First-principles data

Compound & Symmetry & Method & Remark & net magnetic moment μ [μB/atom] \\
\hline
Cs₂NaCeF₆ & P-3m1 & r2SCAN+U & the magnetic order is undecided & 0.10 \\
BaSrHg2O4 & P-3m1 & r2SCAN+rVV10 & - & 0.00 \\
Pd5TlAs & P4/mmm & r²SCAN & - & 0.00 \\
PdSeS & P3m1 & r2SCAN+rVV10 & - & 0.00 \\
Cs₃CrF₅ & P4/mmm & r2SCAN+U & the magnetic order is undecided & 0.44 \\
V₃O₂F₄ & Pmn2₁ & r2SCAN+rVV10 & - & 0.78 \\
zinc titanium nitride & P6₃mc & HSE & - & 0.00 \\
Li₂AgAsSe₄ & I-42m & GGA-PBEsol & - & 0.00 \\